Calculated properties

compound & functional & remark & result \\
\hline
TaNi2Ga on GaP(001) & r2SCAN with HSE06 band edges & this method failed its lab check & Schottky barrier Φ$_n$ 0.93 eV; Schottky barrier Φ$_p$ 1.30 eV \\
I41/amd ZrSiO4(100) on P63/mmc MnTe(10-10) & r2SCAN+rVV10 with HSE06 band edges & - & valence band discontinuity ΔE$_v$ (positive if higher in ZrSiO$_4$) -4.31 eV; conduction band discontinuity ΔE$_c$ (positive if higher in ZrSiO$_4$) 1.11 eV \\